Simulation summary

EAM (force field) gives FePtPd3Ni3 in P-4m2 (+2.25% shear strain between [001] and [100]) a strain-induced change in total energy of 1.624 meV atom⁻¹ and a shearing stress of 1.780 GPa.
DFT (PBEsol) gives Ge5SiN8 in R-3m (-2.4% uniaxial strain along [1-100]) a strain-induced change in total energy of 8.381 meV atom⁻¹ and a σ (uniaxial, tension positive) of -11.35 GPa.
PET-MAD-S 1.6 (machine-learned potential) gives CuMgZn in Imma, No. 74 ((001) in-plane biaxial strain of -1.6%) a strain-induced change in total energy of 3.740 meV atom⁻¹ and a half-trace of the in-plane stress tensor (compression negative) of -2.625 GPa.
SevenNet-0 (machine-learned potential) predicts that Al2Ga4P3Sb3 in P-4m2, No. 115 (uniaxial strain ∥ [110]: +2.4%) has a strain-induced change in total energy of 1.913 meV atom⁻¹ and a σ (uniaxial, tension positive) of 1.052 GPa.
MACE-MPA-0+D3(BJ) (machine-learned potential) predicts that α-quartz BeF2 in P3121, No. 152 (shear strain of +1.5% between the [11-20] and [0001] directions) has a strain-induced change in total energy of 0.275 meV atom⁻¹ and a shearing stress of 0.498 GPa.
SCAN predicts that Cl4K2Pd in P4/mmm, No. 123 ((001) in-plane biaxial strain of +1.5%) has a strain-induced change in total energy of 1.005 meV atom⁻¹ and a half-trace of the in-plane stress tensor (compression negative) of 0.479 GPa.
PET-OMAD-S (machine-learned potential) predicts that ScGa3O6 in Cm (+2% biaxial strain in the (001) plane) has a strain-induced change in total energy of 5.028 meV atom⁻¹ and a half-trace of the in-plane stress tensor (compression negative) of 4.011 GPa.
PET-MAD-S 1.6 (machine-learned potential) predicts that a two-dimensional crystal of PbSSeSn (biaxially strained in plane by +1.5%) has a strain-induced change in total energy of 2.804 meV atom⁻¹ and an average in-plane stress (tensile positive) of 0.611 N/m.